Simulation summary

With r2SCAN+rVV10 on rescaled PBEsol geometries, we obtain for the solute element In at the (111)-oriented free surface of cobalt (Co) (Fm-3m, #225) (In dopant occupying a step-edge Co lattice site, one dopant per 7.3 Å step length, non-reconstructed (332) vicinal slab, 11.3 Å terraces, close-packed B-step with a triangular microfacet) a magnetic moment of In of 0.1 μB.